DFT results

r²SCAN predicts that an O atom (bonded to 2 Ga and 1 Zn; 3.41 Å from the defect) at an O vacancy (charge +2; the missing O was bonded to 3 Ga; nearest metals Ga at 2.2 Å, Ga at 2.2 Å, Ga at 2.8 Å, Ga at 3.3 Å and Zn at 3.4 Å) in amorphous Ga-Zn oxide (Ga:Zn = 2:1) (remark: not checked against measurements; a learned potential made the glass; includes a lasting rearrangement of the glass; without the cell's charged background, about 0.2 eV higher per unit of positive charge; with the core hole its sign may differ) has an initial-state O 1s binding-energy shift (relative to its element's mean in the defect-free film) of 0.26 eV and an initial-state O 1s binding-energy shift (relative to the same atom without the defect) of 0.26 eV.

r²SCAN predicts that an O atom (bonded to 1 Ga and 2 Zn; 2.95 Å from the defect) at an O vacancy holding two H (charge 0; as two H on metals; the missing O was bonded to 1 In and 3 Zn; nearest metals Zn at 1.9 Å, In at 2.0 Å, Zn at 2.1 Å, Zn at 2.9 Å and Zn at 3.1 Å) in InGaZnO₄ in a low-density amorphous state at 4.75 g/cm³ (remark: not checked against measurements; a learned potential made the glass; with the core hole its sign may differ) has an initial-state O 1s binding-energy shift (relative to its element's mean in the defect-free film) of -0.60 eV and an initial-state O 1s binding-energy shift (relative to the same atom without the defect) of 0.05 eV.

r²SCAN gives an O atom (bonded to 1 In and 2 Ga; to 1 In, 2 Ga and 1 Zn without the defect; 3.16 Å from the defect) at interstitial H (charge -1; as a hydroxyl; nearest metals Zn at 2.5 Å, Ga at 2.5 Å, In at 2.7 Å, In at 2.8 Å and Ga at 3.0 Å) in amorphous oxide with a metal composition of In:Ga:Zn = 3:2:1 (remark: not checked against measurements; a learned potential made the glass; metals trap two of the electrons, and in HSE06 such forms are almost never as stable as charge +1; without the cell's charged background, about 0.2 eV higher per unit of positive charge; with the core hole its sign may differ) an initial-state O 1s binding-energy shift (relative to its element's mean in the defect-free film) of 0.06 eV and an initial-state O 1s binding-energy shift (relative to the same atom without the defect) of -0.07 eV.

r²SCAN gives an O atom (bonded to 2 Ga and 1 Zn; 2.98 Å from the defect) at an O vacancy (charge 0; the missing O was bonded to 1 Ga and 2 Zn; nearest metals Ga at 1.4 Å, Zn at 1.6 Å, Zn at 2.2 Å, Ga at 3.1 Å and Ga at 3.5 Å) in gallium zinc oxide (amorphous, 1 Ga per 1 Zn) (remark: not checked against measurements; a learned potential made the glass; with the core hole its sign may differ) an initial-state O 1s binding-energy shift (relative to its element's mean in the defect-free film) of -0.30 eV and an initial-state O 1s binding-energy shift (relative to the same atom without the defect) of -0.29 eV.

r²SCAN gives an O atom (bonded to 1 In, 1 Ga and 1 Zn; 2.62 Å from the defect) at interstitial H (charge -1; as a hydroxyl; nearest metals In at 2.5 Å, In at 2.6 Å, In at 2.8 Å, Zn at 2.8 Å and Ga at 3.0 Å) in amorphous oxide with a metal composition of In:Ga:Zn = 1:1:2 (remark: not checked against measurements; a learned potential made the glass; metals trap two of the electrons, and in HSE06 such forms are almost never as stable as charge +1; includes a lasting rearrangement of the glass; without the cell's charged background, about 0.2 eV higher per unit of positive charge; with the core hole its sign may differ) an initial-state O 1s binding-energy shift (relative to its element's mean in the defect-free film) of -0.28 eV and an initial-state O 1s binding-energy shift (relative to the same atom without the defect) of 0.44 eV.

r²SCAN gives an O atom (bonded to 1 Ga and 3 Zn; to 1 Ga and 2 Zn without the defect; 3.17 Å from the defect) at an O vacancy holding one H (charge -1; as H on metal; the missing O was bonded to 2 Ga and 2 Zn; nearest metals Ga at 1.8 Å, Zn at 2.6 Å, Zn at 2.8 Å, Zn at 3.3 Å and Zn at 3.4 Å) in gallium zinc oxide (amorphous, 1 Ga per 2 Zn) (remark: not checked against measurements; a learned potential made the glass; metals trap two of the electrons, and in HSE06 such forms are almost never as stable as charge +1; includes a lasting rearrangement of the glass; without the cell's charged background, about 0.2 eV higher per unit of positive charge; with the core hole its sign may differ) an initial-state O 1s binding-energy shift (relative to its element's mean in the defect-free film) of 0.11 eV and an initial-state O 1s binding-energy shift (relative to the same atom without the defect) of 0.29 eV.

r²SCAN predicts that an O atom (bonded to 2 In, 1 Ga and 1 Zn; 3.49 Å from the defect) at an O vacancy (charge +2; the missing O was bonded to 2 Ga and 1 Zn; nearest metals Zn at 2.0 Å, Ga at 2.2 Å, Ga at 2.3 Å, Ga at 2.5 Å and Ga at 3.3 Å) in amorphous In-Ga-Zn oxide (In:Ga:Zn = 2:1:1) (remark: not checked against measurements; a learned potential made the glass; without the cell's charged background, about 0.2 eV higher per unit of positive charge; with the core hole its sign may differ) has an initial-state O 1s binding-energy shift (relative to its element's mean in the defect-free film) of 0.35 eV and an initial-state O 1s binding-energy shift (relative to the same atom without the defect) of 0.23 eV.

r²SCAN predicts that an O atom (bonded to 1 Ga and 3 Zn; 2.93 Å from the defect) at interstitial H (charge -1; as a hydroxyl; nearest metals Zn at 2.5 Å, Zn at 2.6 Å, In at 2.7 Å, In at 2.9 Å and Zn at 2.9 Å) in amorphous oxide with a metal composition of In:Ga:Zn = 2:1:3 (remark: not checked against measurements; a learned potential made the glass; it may ionize in a larger cell; metals trap two of the electrons, and in HSE06 such forms are almost never as stable as charge +1; without the cell's charged background, about 0.2 eV higher per unit of positive charge; with the core hole its sign may differ) has an initial-state O 1s binding-energy shift (relative to its element's mean in the defect-free film) of -0.31 eV and an initial-state O 1s binding-energy shift (relative to the same atom without the defect) of -0.36 eV.

r²SCAN predicts that an O atom (neighbours Zn at 1.93 Å (which has 4 O), Zn at 1.95 Å (4 O), Zn at 1.99 Å (4 O), Zn at 2.03 Å (3 O); 2.96 Å from the defect) at an O vacancy (charge 0; the missing O was bonded to 1 In, 1 Ga and 1 Zn; nearest metals In at 1.1 Å, Zn at 1.8 Å, Ga at 2.9 Å, Zn at 3.1 Å and Zn at 3.3 Å) in amorphous oxide with a metal composition of In:Ga:Zn = 1:1:4 (remark: not checked against measurements; a learned potential made the glass; with the core hole its sign may differ) has an initial-state O 1s binding-energy shift (relative to its element's mean in the defect-free film) of 0.26 eV and an initial-state O 1s binding-energy shift (relative to the same atom without the defect) of -0.17 eV.

r²SCAN predicts that an O atom (bonded to 3 In and 1 Ga; 2.65 Å from the defect) at an O vacancy holding one H (charge -1; as H on metal; the missing O was bonded to 3 In and 1 Ga; nearest metals Ga at 1.7 Å, In at 1.8 Å, In at 2.5 Å, Ga at 3.6 Å and Ga at 3.7 Å) in amorphous In-Ga oxide (In:Ga = 1:1) (remark: not checked against measurements; a learned potential made the glass; metals trap two of the electrons, and in HSE06 such forms are almost never as stable as charge +1; without the cell's charged background, about 0.2 eV higher per unit of positive charge; with the core hole its sign may differ) has an initial-state O 1s binding-energy shift (relative to its element's mean in the defect-free film) of -0.01 eV and an initial-state O 1s binding-energy shift (relative to the same atom without the defect) of -0.06 eV.

r²SCAN predicts that an O atom (of a hydroxyl; neighbours In at 2.15 Å (which has 6 O), In at 2.27 Å (5 O), In at 2.48 Å (6 O); H at 0.969 Å; 0.97 Å from the defect) at interstitial H (charge -1; as a hydroxyl; nearest metals In at 2.6 Å, Ga at 2.7 Å, In at 2.7 Å, In at 2.7 Å and In at 2.8 Å) in amorphous oxide with a metal composition of In:Ga:Zn = 10:1:1 (remark: not checked against measurements; a learned potential made the glass; it may ionize in a larger cell; metals trap two of the electrons, and in HSE06 such forms are almost never as stable as charge +1; without the cell's charged background, about 0.2 eV higher per unit of positive charge; with the core hole its sign may differ) has an initial-state O 1s binding-energy shift (relative to its element's mean in the defect-free film) of 0.91 eV and an initial-state O 1s binding-energy shift (relative to the same atom without the defect) of 0.75 eV.

r²SCAN predicts that an O atom (bonded to 2 In and 2 Zn; 3.16 Å from the defect) at interstitial H (charge +1; as a hydroxyl; nearest metals Zn at 2.4 Å, In at 2.7 Å, In at 2.9 Å, In at 2.9 Å and In at 2.9 Å) in amorphous oxide with a metal composition of In:Ga:Zn = 5:1:3 (remark: not checked against measurements; a learned potential made the glass; includes a lasting rearrangement of the glass; without the cell's charged background, about 0.2 eV higher per unit of positive charge; with the core hole its sign may differ) has an initial-state O 1s binding-energy shift (relative to its element's mean in the defect-free film) of 0.02 eV and an initial-state O 1s binding-energy shift (relative to the same atom without the defect) of -0.20 eV.